Computed values

YbNi4Cd (F-43m), (110) surface, ending in half a plane of Ni over YbNi2Cd
functional: r²SCAN
work function: 4.03 eV

V₂B₃ (Cmcm, orthorhombic), (110) slab, V termination above V and B
functional: r²SCAN
work function: 4.31 eV

LuCo3B2 (P6/mmm), (11-20) surface, ending in LuCoB2 over 2 Co
functional: r²SCAN
work function: 3.41 eV

VRu₂Ir (P1, triclinic), (1-10) slab, VRu₂Ir termination above VRu₂Ir
functional: r²SCAN
work function: 4.84 eV

Zr2FeNiIr2Al2 (P-4m2), (101) surface, ending in 2 Zr over 2 Ir
functional: r²SCAN
work function: 2.67 eV

NdPdSn (Pnma, orthorhombic), (101) slab, Nd termination above NdPdSn
functional: r²SCAN
work function: 3.06 eV

hcp Tc (P63/mmc), (10-10) surface, ending in Tc over Tc
functional: r²SCAN
work function: 4.48 eV
experiment: Tc (P63/mmc): work function 4.58 eV (polycrystal)

CeOs4B4 (P42/n), (110) surface, ending in Ce over B
functional: r²SCAN
work function: 1.96 eV

ordered CaIn₄.₅Ga₀.₅ (P4/mmm, tetragonal), (100) slab, half a layer of In termination above Ca₂In₃Ga
functional: r²SCAN
work function: 3.99 eV

YCo₂B₂ (I4/mmm, tetragonal), (001) slab, B termination above 2 Co
functional: r²SCAN
work function: 5.46 eV

Sr₃Ir₄Sn₄ (I-43m, cubic), (211) slab, Sn termination above 2 Sn
functional: r²SCAN
work function: 3.58 eV

Cu₂ZnSnSeS₃ (P1, triclinic), (11-1) slab, Se termination above CuZn
functional: r²SCAN
work function: 5.57 eV

Zr₂N (P4₂/mnm, tetragonal), (100) slab, Zr termination above N
functional: r²SCAN
work function: 3.41 eV

ZrNb₃C₄ (R-3m, rhombohedral), (01-12) slab, half a layer of ZrNb termination above 2 C
functional: r²SCAN
work function: 2.49 eV

Hf3Zr3GaSb2 (P-62m), (0001) surface, ending in Zr3Ga over Hf3Sb2
functional: r²SCAN
work function: 3.24 eV

Sc6Pd7Al16 (Fm-3m), (111) surface, ending in 3 Sc over 3 Al
functional: r²SCAN
work function: 3.58 eV

Ag₃F₄ (P6₃/m, hexagonal), (0001) slab, Ag₃F₄ termination above Ag₃F₄
functional: r²SCAN
work function: 5.87 eV

AgTi4(PO4)6 (P-1), (100) surface, ending in AgO (out of AgO2) over O
functional: r²SCAN
work function: 7.19 eV

TaNbSi₂As₂ (P4mm, tetragonal), (100) slab, half a layer of TaSiAs termination above NbSiAs
functional: r²SCAN
work function: 4.69 eV

Ag₆SbF₁₂ (R-3, rhombohedral), (11-20) slab, AgF termination above AgF and 2 F
functional: r²SCAN
work function: 6.37 eV

anti-Th3P4-type Tb₄Bi₃, (100) slab, half a layer of Bi termination above 2 Tb
functional: r²SCAN+rVV10
work function: 3.52 eV

Pt₄B₃ (C2/c, monoclinic), (001) slab, B termination above Pt
functional: r²SCAN
work function: 4.92 eV

inverse Heusler Fe₂CoGa, (100) slab, FeCo termination above FeGa
functional: r²SCAN
work function: 3.82 eV

Y₂Au₂In (P4/mbm, tetragonal), (201) slab, Au termination above Y
functional: r²SCAN
work function: 3.47 eV